DFT results

a-HfO<sub>2</sub> on a-Al<sub>2</sub>O<sub>3</sub>, O atom (bonded to 3 Hf at 2.04 to 2.16 Å; 5.1 Å from the defect's centre; 5.8 Å into the amorphous HfO2 from the other interface) at an O vacancy (charge -2; spin moment 2 μB; 5.1 Å into the amorphous HfO2 from the interface) in a stack
functional: DFT-HSE06
remark: one small model of the interface; includes a wider rearrangement of the stack
ground-state O partial charge from intrinsic atomic orbitals: -0.79 e

a-HfO<sub>2</sub> on a-In<sub>2</sub>O<sub>3</sub>, O atom (bonded to 3 In at 2.08 to 2.19 Å; 3.0 Å from the defect's centre; 3.1 Å into the amorphous In2O3 from the interface) at an In vacancy with added 3 H (charge +2; 3.5 Å into the amorphous In2O3 from the interface) in a stack
functional: DFT-HSE06
remark: one small model of the interface; includes a wider rearrangement of the stack
ground-state O partial charge from intrinsic atomic orbitals: -0.83 e

Si<sub>0.75</sub>Ge<sub>0.25</sub>(001) channel strained to Si with HfO<sub>2</sub>/SiO<sub>2</sub> as gate dielectric, O atom (bonded to 2 Si at 1.59 to 1.66 Å with an angle of 150°; 2.5 Å from the defect's centre; 1.0 Å into the amorphous SiO2 from the Si0.75Ge0.25/SiO2 interface at the channel's upper face) at an O vacancy with added F (charge -1; 0.6 Å into the amorphous SiO2 from the Si0.75Ge0.25/SiO2 interface at the channel's upper face) in a stack
functional: DFT-HSE06
remark: one small model of the interface; the alloy is an ordered stand-in
ground-state O partial charge from intrinsic atomic orbitals: -0.90 e

β-Ga<sub>2</sub>O<sub>3</sub>(-201) capped with amorphous Al<sub>2</sub>O<sub>3</sub>, O atom (bonded to 3 Al at 1.78 to 1.93 Å; 2.3 Å from the defect's centre; 4.6 Å into the amorphous Al2O3 from the other interface) at an O vacancy (charge 0; 5.4 Å into the amorphous Al2O3 from the interface) in a stack
functional: DFT-HSE06
remark: one small model of the interface; the glass has partly ordered
ground-state O partial charge from intrinsic atomic orbitals: -0.90 e

Hf<sub>0.5</sub>Zr<sub>0.5</sub>O<sub>2</sub>/SiO<sub>2</sub>/(001) Si heterostructure, O atom (bonded to 2 Si at 1.60 to 1.62 Å with an angle of 131°; 5.0 Å from the defect's centre; 2.5 Å into the amorphous SiO2 from the SiO2/Hf0.5Zr0.5O2 interface nearest the channel's lower face) at an O vacancy (charge +2; 0.9 Å into the amorphous Hf0.5Zr0.5O2 from the SiO2/Hf0.5Zr0.5O2 interface nearest the channel's lower face) in a stack
functional: DFT-HSE06
remark: one small model of the interface; includes a wider rearrangement of the stack; atoms move off their sites
ground-state O partial charge from intrinsic atomic orbitals: -0.94 e

GeO2 on Ge(001), O atom (bonded to 3 Ge at 1.84 to 2.00 Å; 5.1 Å from the defect's centre; 1.9 Å into the amorphous GeO2 from the interface) at an O vacancy (charge 0; 4.9 Å into the amorphous GeO2 from the interface) in a stack
functional: DFT-HSE06
remark: one small model of the interface; atoms move off their sites
ground-state O partial charge from intrinsic atomic orbitals: -0.79 e

Al<sub>2</sub>O<sub>3</sub> film on the As-terminated In<sub>0.5</sub>Ga<sub>0.5</sub>As(001) substrate, O atom (bonded to 3 Al at 1.82 to 1.90 Å; 2.4 Å from the defect's centre; 3.5 Å into the amorphous Al2O3 from the interface) at an O vacancy (charge 0; 2.8 Å into the amorphous Al2O3 from the interface) in a stack
functional: DFT-HSE06
remark: one small model of the interface; the alloy is an ordered stand-in
ground-state O partial charge from intrinsic atomic orbitals: -0.89 e

a-Al<sub>2</sub>O<sub>3</sub> on a-SiO<sub>2</sub>, O atom (bonded to 2 Si at 1.57 to 1.78 Å with an angle of 152°; 2.3 Å from the defect's centre; 5.6 Å into the amorphous SiO2 from the interface) at interstitial H (charge -1; 4.5 Å into the amorphous SiO2 from the interface) in a stack
functional: DFT-HSE06
remark: one small model of the interface
ground-state O partial charge from intrinsic atomic orbitals: -0.96 e

amorphous Al2O3 on amorphous InGaZnO4, O atom (bonded to 4 Al at 1.84 to 2.15 Å; 2.8 Å from the defect's centre; 3.2 Å into the amorphous Al2O3 from the interface) at In on Al's site (charge 0; 1.4 Å into the amorphous Al2O3 from the interface) in a stack
functional: DFT-HSE06
remark: one small model of the interface; includes a wider rearrangement of the stack; atoms move off their sites
ground-state O partial charge from intrinsic atomic orbitals: -0.89 e

a-SiO<sub>2</sub> on a-InGaZnO<sub>4</sub>, O atom (bonded to 1 H at 0.99 Å, 2 Zn at 2.00 to 2.09 Å and 1 In at 2.21 Å; bonded to the added H; 3.4 Å into the amorphous InGaZnO4 from the interface) at interstitial H (charge +1; 2.5 Å into the amorphous InGaZnO4 from the interface) in a stack
functional: DFT-HSE06
remark: one small model of the interface
ground-state O partial charge from intrinsic atomic orbitals: -0.98 e

amorphous HfO2 on monolayer WSe2, O atom (bonded to 3 Hf at 2.03 to 2.24 Å; 2.1 Å from the defect's centre; 1.3 Å into the amorphous HfO2 from the interface) at an O vacancy (charge 0; 1.5 Å into the amorphous HfO2 from the interface) in a stack
functional: HSE06 on HSE06+D3(BJ) geometries
remark: one small model of the interface
ground-state O partial charge from intrinsic atomic orbitals: -0.77 e

Al<sub>2</sub>O<sub>3</sub> layer on the (0001) surface of Al<sub>0.25</sub>Ga<sub>0.75</sub>N, O atom (bonded to 2 Al at 1.70 to 1.72 Å with an angle of 119°; 2.4 Å from the defect's centre; 5.2 Å into the amorphous Al2O3 from the interface at the Ga face (0001) of Al0.25Ga0.75N) at interstitial H (charge -1; 3.4 Å into the amorphous Al2O3 from the interface at the Ga face (0001) of Al0.25Ga0.75N) in a stack
functional: DFT-HSE06
remark: one small model of the interface; the glass has partly ordered
ground-state O partial charge from intrinsic atomic orbitals: -0.96 e

1.5% biaxially compressed SiO<sub>2</sub>/Si(001), O atom (bonded to 2 Si at 1.64 to 1.68 Å with an angle of 135°; 3.0 Å from the defect's centre; 0.4 Å into the Si from the interface) at a Si vacancy (charge -1; spin moment 1 μB; 2.1 Å into the Si from the interface) in a stack
functional: DFT-HSE06
remark: one small model of the interface
ground-state O partial charge from intrinsic atomic orbitals: -0.89 e

HfO<sub>2</sub>/SiO<sub>2</sub>/(110) Si heterostructure, O atom (bonded to 4 Hf at 2.10 to 2.38 Å; 2.7 Å from the defect's centre; 4.2 Å into the amorphous HfO2 from the SiO2/HfO2 interface nearest the channel's lower face) at an O vacancy (charge 0; 4.8 Å into the amorphous HfO2 from the SiO2/HfO2 interface nearest the channel's upper face) in a stack
functional: DFT-HSE06
remark: one small model of the interface
ground-state O partial charge from intrinsic atomic orbitals: -0.81 e

amorphous HfO2 on monolayer WS2, O atom (bonded to 3 Hf at 1.98 to 2.20 Å; 2.4 Å from the defect's centre; 2.6 Å into the amorphous HfO2 from the interface) at an O dangling bond (backed by three Hf) (charge -1; 1.6 Å into the amorphous HfO2 from the interface) in a stack
functional: HSE06 on HSE06+D3(BJ) geometries
remark: one small model of the interface
ground-state O partial charge from intrinsic atomic orbitals: -0.76 e

Al2O3 on GaN(0001), O atom (bonded to 4 Ga at 1.97 to 2.19 Å; 0.1 Å from the defect's centre; 1.5 Å into the GaN from the interface at the Ga face (0001) of GaN) at an N vacancy (charge +1; 1.5 Å into the GaN from the interface at the Ga face (0001) of GaN) in a stack
functional: DFT-HSE06
remark: one small model of the interface; the glass has partly ordered; includes a wider rearrangement of the stack; atoms move off their sites
ground-state O partial charge from intrinsic atomic orbitals: -0.70 e

amorphous HfO<sub>2</sub> film on a monolayer of MoS<sub>2</sub>, O atom (bonded to 2 Hf at 1.96 to 1.98 Å with an angle of 136°; 3.1 Å from the defect's centre; 2.1 Å into the amorphous HfO2 from the interface) at an O dangling bond (backed by three Hf) (charge -1; 2.0 Å into the amorphous HfO2 from the interface) in a stack
functional: HSE06 on HSE06+D3(BJ) geometries
remark: one small model of the interface
ground-state O partial charge from intrinsic atomic orbitals: -0.74 e